Calculated properties

r2SCAN meta-GGA predicts that Sb substituting for P (4-fold site) in Sr2MnPt7P3 (F222) (1 in 6) has a lattice constant a of 5.799 Å, a lattice constant b of 5.816 Å, a lattice constant c of 27.92 Å, a mean distance from the doped site to its 4 nearest neighbours of 2.621 Å and a change in volume per atom of 3.792 %.